First-principles data

crystal & system & functional & remark & binding energy (positive if bound) relative to 2 free H atoms (Fermi level at the VBM of amorphous InGaZnO4) [eV] & binding energy (positive if bound) relative to 2 free H atoms (Fermi level at mid-gap of amorphous InGaZnO4) [eV] \\
\hline
O vacancy plus 2 H near the a-SiO$_{2}$/a-InGaZnO$_{4}$ heterointerface, model 2 & 5.7 Å into the amorphous SiO2 from interface 1 & HSE06 hybrid DFT & one site in one model; the passivant doesn't stay bonded at the defect; includes a wider rearrangement of the stack; its depth differs with its charge; not checked against measurements & 8.52 & 5.89 \\